DFT (LDA) gives Al₆InScN₈ (C2/m, #12) (remark: doubtful: it includes the strain energy of another functional's geometry) an energy of formation of -1.6 eV/atom.

optB86b-vdW predicts that TiNb2Si5Ge (C2) (remark: doubtful: it includes the strain energy of another functional's geometry) has an energy of formation of -0.5 eV/atom.

r2SCAN+rVV10 predicts that GaNi₂La (R3̄m, #166) has an energy of formation of -0.5 eV/atom.

r2SCAN+rVV10 gives CrTiHf₂N₄ (I4̄m2, #119) (remark: doubtful: it includes the strain energy of another functional's geometry) an energy of formation of -1.7 eV/atom.